| Crystal | Space group | Functional | Calculated E_gap [eV] |
|---|---|---|---|
| CsLiHgSe2 | I-4m2 | hybrid DFT (HSE06) | 1.76 |
| TaNb2TiC3 | R3m, rhombohedral | r²SCAN+SOC | 0.00 |